Calculated properties

Q: What does PW91 give for SnGeSc2Te5 [Cm] (remark: doubtful: it includes the strain energy of another functional's geometry)?
A: The ΔH_mix relative to Ge2Sc2Te5 (Cm) and Sn2Sc2Te5 (Cm) is 3.359 meV per atom.